{"compound": "C2HfNb", "space_group": "R-3m, rhombohedral", "system": "biaxial ε∥ = +2%, (11-20) plane", "method": "r2SCAN meta-GGA", "calculated band gap [eV]": 0.0}